First-principles data

short-circuited WSi2(110)/wurtzite AlN(0001)/WSi2(110) capacitor, 8 cation planes thick, tetragonal WSi2 strained to fit the film, abrupt single-domain model, polarized from bottom to top, with one N moved from the film's outermost layer into the electrode at the bottom interface, one per 75 Å², neutral cell, planes counted from the interface that the polarization points away from by r2SCAN+rVV10 (remark: not checked against measurements; an electrode reconstructed) → density of states at the Fermi level in cation plane 1 0.0032 per eV per cation, density of states at the Fermi level in cation plane 2 0.00024 per eV per cation, density of states at the Fermi level in cation plane 3 2.4e-05 per eV per cation, density of states at the Fermi level in cation plane 4 7e-06 per eV per cation, density of states at the Fermi level in cation plane 5 3.2e-05 per eV per cation, density of states at the Fermi level in cation plane 6 0.00045 per eV per cation
hydroxylated monoclinic ZrO2(-111), with 4.5 bridging OH per nm², reaction O-H* + Zr(MeCp)2Me(OMe) → O-Zr(MeCp)2(OMe)* + CH4 (first ligand exchange), 1.33 nm² cell by RPBE//r2SCAN+rVV10 (remark: r2SCAN+rVV10 missed its lab check on barriers) → activation barrier (from the adsorbed state) 0.66 eV, transition-state energy (relative to the separated reactants) 1.68 eV, reverse barrier (from the adsorbed products) 2.12 eV, overall barrier (largest rise from any state to a later one, desorption included) 1.68 eV